DFT results

zircon-type BNbO₄, +3% [110]/[001] shear strain / DFT-PBE / mean distance to the closest neighbouring atom 1.573 Å / d_min(B–first shell) 1.471 Å / maximum first-shell bond length around boron 1.485 Å
HfZrGe₄Si₂O₁₆ in #12, -2.25% biaxial (001) strain at constant perpendicular cell length / DFT-PBEsol / mean distance to the closest neighbouring atom 1.846 Å / d_min(Ge–first shell) 1.863 Å / maximum first-shell bond length around germanium 1.890 Å
ZrCrN2 in P-6m2, on the lattice of ZrWN2 / DFT-PBEsol / mean distance to the closest neighbouring atom 2.102 Å / ⟨d⟩ from the Cr site to its 5 NNs 2.137 Å
TiMoSe₃Te, sheet, constrained to the WMoSe₃Te lattice / DFT-PBEsol / mean distance to the closest neighbouring atom 2.543 Å / height difference Δz between the highest and lowest atoms 3.571 Å / ⟨d⟩ from the Ti site to its 6 NNs 2.560 Å
Ni4AgCuSn2 in P4/mmm, +1% uniaxial strain along [100], other dimensions held / DFT-PBEsol / mean distance to the closest neighbouring atom 2.574 Å / d_min(Ag–first shell) 2.653 Å / maximum first-shell bond length around silver 3.151 Å
TiRu2Al in Fm-3m, on the lattice of TiNi2Al / DFT-PBEsol / mean distance to the closest neighbouring atom 2.523 Å / ⟨d⟩ from the Ru site to its 8 NNs 2.523 Å
MnCo in #123, constrained to the MnPd lattice / DFT-PBEsol / mean distance to the closest neighbouring atom 2.676 Å / ⟨d⟩ from the Co site to its 12 NNs 2.706 Å
tsumgallite (HGaO₂), +1.5% [010] uniaxial strain, lateral dimensions fixed / DFT-PBEsol / mean distance to the closest neighbouring atom 1.393 Å / d_min(H–first shell) 1.039 Å / maximum first-shell bond length around hydrogen 1.039 Å